DFT results

Task: estimate the DFT-LDA result for ordered Ge2.5Si0.5N4 [I-4, No. 82] ((001)-plane biaxial strain: +1%).
Answer: mean electron mass 0.26 m_e

Task: estimate the PBE+D3(BJ) result for In8Te3Se3S2 [P3m1] (-1.2% uniaxial strain along [1-100]).
Answer: lattice constant a 4.076 Å, lattice constant c 33.83 Å, density 5.427 g/cm³, mean distance to the nearest neighbour 2.697 Å, shortest distance from S to its first shell of neighbours 2.581 Å and longest distance from S to its first shell of neighbours 2.593 Å